DFT results

Crystal; Space group; Case; experiment; Method; Formation enthalpy [eV per atom]
Bi2PtBa4; #122; -; -; r2SCAN+rVV10; -1.03
LiCuF4; I4/mcm; -; -; r²SCAN; -2.10
AlMgCaLiS4; #7; -; -; r²SCAN; -1.70
SnTiO3; #160; -; -; r2SCANh; -2.45
CdHgTe2; #122; -; -; r2SCAN+rVV10; -0.33
SnSb; #194; -; -; r2SCAN+rVV10; 0.03
Ag2MgSiPo4; #82; -; -; r²SCAN; -0.12
LaBr3; #148; ISPIN = 1; LaBr3 (P63/m): formation enthalpy = -2.351 eV/atom; r²SCAN; -2.22
ScInO3; R-3; -; -; r²SCAN; -2.82
Ta3Ge; #62; -; -; r²SCAN; -0.24
NbTa3C4; #65; -; -; r²SCAN; -0.68
TaTiCaNaO6; #7; -; -; r²SCAN; -3.16
Sc3GaO; Pm-3m; -; -; PBEsol; -1.62
Mo3N2; #166; -; -; PBEsol; -0.50
Nb6InSb; Pm-3; -; -; PBEsol; -0.17
Cu3Ba3Ge20; #223; -; -; r2SCAN+rVV10; -0.19